Task: estimate the r2SCAN (CP2K, on a learned potential's structure, mesh ang: 28, transmission mesh ang: 130) result for the Ru (31-40) grain boundary with substitutional C at the loose site.
Answer: specific grain boundary resistance 0.953 fΩ m²

Task: estimate the r2SCAN (our DFT code, on a learned potential's structure, cutoff ev: 520, lead ang: 32, mesh ang: 28, transmission mesh ang: 130) result for the O-doped Mo Σ11(332) grain boundary (substitution at the loose site).
Answer: specific grain boundary resistance 0.921 fΩ m²

Task: estimate the r2SCAN (CP2K, on a learned potential's structure, mesh ang: 28, transmission mesh ang: 130) result for the second structural variant of the Σ5 (100) twist boundary in copper.
Answer: specific grain boundary resistance 0.186 fΩ m²

Q: What does LDA (CP2K, on a learned potential's structure, grid ry: 600, mesh ang: 28, transmission mesh ang: 260) give for a Σ5(310) grain boundary in Ir with B in hole 1 and C in hole 2?
A: The specific grain boundary resistance is 0.81 fΩ m².

Task: estimate the r2SCAN (CP2K, on a learned potential's structure, mesh ang: 27.5, transmission mesh ang: 130) result for a Σ11(113) copper grain boundary containing an interstitial carbon impurity at site 2.
Answer: specific grain boundary resistance 0.795 fΩ m²

Q: What does r2SCAN (our DFT code, on a learned potential's structure, transmission mesh ang: 130) give for the Mo Σ11(332) grain boundary with C at interstitial site 3, C substituted at the loose site and S substituted at the tight site?
A: The specific grain boundary resistance is 1.441 fΩ m².

Task: estimate the LDA (CP2K, on a learned potential's structure, mesh ang: 28, transmission mesh ang: 130) result for the Σ17(334) CSL boundary of Mo.
Answer: specific grain boundary resistance 0.676 fΩ m²

Q: What does r2SCAN (our DFT code, on a learned potential's structure) give for the Σ17(223) Cu GB with S_Cu at the loose site?
A: The specific grain boundary resistance is 0.52 fΩ m².

Q: What does LDA (CP2K, on a learned potential's structure) give for the Ru (11-23) GB containing a vacancy at its loose site?
A: The specific grain boundary resistance is 0.753 fΩ m².

Q: What does LDA (SIESTA, on a learned potential's structure, single-ζ) give for a (11-23) GB in Ru (configuration 2) with interstitial S at site 1?
A: The specific grain boundary resistance is 0.658 fΩ m².

Task: estimate the r2SCAN (our DFT code, on a learned potential's structure) result for the copper Σ5(100) twist boundary with interstitial oxygen at site 2.
Answer: specific grain boundary resistance 0.516 fΩ m²

Task: estimate the r2SCAN (our DFT code, on a learned potential's structure, lead ang: 30, mesh ang: 28, transmission mesh ang: 130) result for a (10-12) grain boundary in Ru with interstitial O at site 1 and substitutional O at the loose site.
Answer: specific grain boundary resistance 0.751 fΩ m²

Q: What does r2SCAN (our DFT code, on a learned potential's structure) give for a Σ9(221) Rh grain boundary with B segregated to interstitial site 1, O to site 2 and S to site 3?
A: The specific grain boundary resistance is 0.86 fΩ m².

Q: What does r2SCAN (our DFT code) give for the F-doped Co Σ9(221) grain boundary (F replacing Co at the open site)?
A: The specific grain boundary resistance is 1.042 fΩ m².

Task: estimate the r2SCAN (our DFT code, on a learned potential's structure, lead ang: 27, mesh ang: 28, transmission mesh ang: 130) result for a Σ9(114) grain boundary in Mo (structure 2) with S at interstitial site 2.
Answer: specific grain boundary resistance 1.248 fΩ m²

Q: What does r2SCAN (CP2K, on a learned potential's structure, mesh ang: 28, transmission mesh ang: 130) give for a Σ17(410) GB in W with B occupying interstitial position 1?
A: The specific grain boundary resistance is 0.968 fΩ m².

Q: What does r2SCAN (CP2K, on a learned potential's structure, mesh ang: 28, transmission mesh ang: 130) give for a Σ19(116) grain boundary in Mo with C in hole 1?
A: The specific grain boundary resistance is 0.846 fΩ m².

Q: What does r2SCAN (our DFT code, on a learned potential's structure, cutoff ev: 600, lead ang: 28, mesh ang: 42, transmission mesh ang: 260) give for a Σ5(310) grain boundary in Mo with O in hole 3 and C for its roomy atom and O for its tight atom?
A: The specific grain boundary resistance is 2.463 fΩ m².

Q: What does LDA (SIESTA, on a learned potential's structure, single-ζ) give for a Σ13(320) Mo grain boundary with O substituted at the loose site and S at the tight site?
A: The specific grain boundary resistance is 1.032 fΩ m².

Q: What does r2SCAN (CP2K, on a learned potential's structure, mesh ang: 28, transmission mesh ang: 130) give for a (10-13) grain boundary in Ru with O in hole 1 and C for its roomy atom and S for its tight atom?
A: The specific grain boundary resistance is 1.288 fΩ m².

Q: What does r2SCAN (CP2K, on a learned potential's structure, mesh ang: 28, transmission mesh ang: 130) give for a Σ5(310) grain boundary in W with F in hole 2?
A: The specific grain boundary resistance is 1.525 fΩ m².

Task: estimate the LDA (SIESTA, on a learned potential's structure, single-ζ) result for a Σ3(112) grain boundary in Ir with P in hole 2.
Answer: specific grain boundary resistance 0.608 fΩ m²

Q: What does r2SCAN (CP2K, on a learned potential's structure, mesh ang: 28, transmission mesh ang: 130) give for the Si-doped Rh Σ11(113) GB (tight substitutional site)?
A: The specific grain boundary resistance is 0.709 fΩ m².

Task: estimate the r2SCAN (CP2K, on a learned potential's structure, mesh ang: 28, transmission mesh ang: 130) result for a Σ3(112) grain boundary in W with Cl at interstitial site 1.
Answer: specific grain boundary resistance 1.845 fΩ m²

Task: estimate the r2SCAN (CP2K, on a learned potential's structure, mesh ang: 28, transmission mesh ang: 130) result for a Σ5(210) GB in Rh with N substituted at the compressed site.
Answer: specific grain boundary resistance 0.453 fΩ m²

Task: estimate the LDA (CP2K, on a learned potential's structure, grid ry: 600, mesh ang: 28, transmission mesh ang: 130) result for the Σ11(332) tungsten grain boundary co-doped with interstitial phosphorus (site 2) and interstitial oxygen (site 3).
Answer: specific grain boundary resistance 1.652 fΩ m²

Task: estimate the LDA (CP2K, on a learned potential's structure, grid ry: 600, mesh ang: 28, transmission mesh ang: 130) result for a 2-fold supercell of a Σ19(331) grain boundary in rhodium with interstitial silicon at site 2, interstitial boron at site 3, and host atoms replaced by boron at the spacious site and by silicon at the compressed site.
Answer: specific grain boundary resistance 0.941 fΩ m²

Task: estimate the r2SCAN (CP2K, on a learned potential's structure, mesh ang: 28, transmission mesh ang: 130) result for a Σ3(111) grain boundary in Ir with N in hole 1, in a 2-fold cell.
Answer: specific grain boundary resistance 0.811 fΩ m²

Q: What does r2SCAN (our DFT code, on a learned potential's structure) give for a (11-22) grain boundary in Ru with S in hole 1 and O in hole 3?
A: The specific grain boundary resistance is 0.827 fΩ m².

Task: estimate the r2SCAN (CP2K, on a learned potential's structure, mesh ang: 28, transmission mesh ang: 130) result for a Σ3(112) grain boundary in W with S at interstitial site 1.
Answer: specific grain boundary resistance 2.406 fΩ m²